First-principles data

When BaZnBO₃F [P6̄, hexagonal] is calculated with PBEsol+U, the mean electronic dielectric constant ε_∞ is 3.031, the orientationally averaged refractive index in the long-wavelength limit is 1.741 and the n_e − n_o is -0.049.
When B2PAs [P-4m2] (at 4 GPa) is calculated with DFT-LDA (remark: doubtful), the mean electronic dielectric constant ε_∞ is 9.475 and the orientationally averaged refractive index in the long-wavelength limit is 3.078.
When francium sulfide (Fr₂S₃) [Cmc2₁, orthorhombic] is calculated with DFT (PBEsol), the mean electronic dielectric constant ε_∞ is 4.256 and the orientationally averaged refractive index in the long-wavelength limit is 2.063.
We ran DFT (PBEsol) on Y2Si2Se7 [C2/m] (remark: doubtful) and found that its mean electronic dielectric constant ε_∞ is 8.734 and its orientationally averaged refractive index in the long-wavelength limit is 2.955.